Simulation summary

## α-cristobalite SiO₂(101) with a single-silanol density of 4.9 nm⁻², band of the antisymmetric C-H stretch of CH3 bonded to N (the higher in wavenumber of 2 such; 2 modes per cell) at the reacting site before the step O-Hf(C5H5)(NMe2)(OH)* + H2O → O-Hf(C5H5)(OH)2* + HNMe2 (earlier: HfCp(NMe2)3 binds at O-H and loses NMe2 as HNMe2, then H2O replaces the grafted group's NMe2 with OH, releasing HNMe2), supercell cross-section 1.6 nm²
GGA-PBEsol results
remark: not checked against measurements
per-cell infrared absorption intensity for light polarized normal to the surface: 0.7 km/mol

## Si(100)-(2×1) surface made up of H–Si–Si–OH dimers with all OH groups on one side of the row, band of the Si-O stretch of O bonded to Mo and Si (mixed with the Mo-O stretch of O bonded to Mo and Si; one mode per cell) at the reacting site after the step O-H* + MoO2Cl2 → O-MoO2Cl* + HCl, supercell cross-section 1.2 nm²
GGA-PBEsol results
remark: not checked against measurements; the product may have lower forms
per-cell infrared absorption intensity for light polarized normal to the surface: 19 km/mol

## β-Si₃N₄(0001) with 6.0 NH₂/nm² and 6.0 NH/nm², band of the bend of NH bonded to Hf and Si (mixed with the motion of the slab's own bonds; one mode per cell) at the reacting site before the step N-Hf(NH2)(NMe2)2* + NH3 → N-Hf(NH2)2(NMe2)* + HNMe2 (earlier: Hf(NMe2)4 binds at N-H and loses NMe2 as HNMe2, then NH3 replaces the grafted group's NMe2 with NH2, releasing HNMe2), supercell cross-section 1.5 nm²
r2SCAN+rVV10 results
remark: not checked against measurements
per-cell infrared absorption intensity for light polarized normal to the surface: 150 km/mol